## tetragonal Ho$_{5}$Ni$_{2}$Sb (space group #140)
r2SCAN meta-GGA results
mean Bader atomic volume of holmium: 19.9 Å^3
mean Bader atomic volume of nickel: 25.0 Å^3
mean Bader atomic volume of antimony: 38.9 Å^3

## orthorhombic AcNpO$_{5}$ (space group #71)
r2SCAN meta-GGA results
mean Bader atomic volume of actinium: 23.5 Å^3
mean Bader atomic volume of neptunium: 13.3 Å^3
mean Bader atomic volume of oxygen: 17.9 Å^3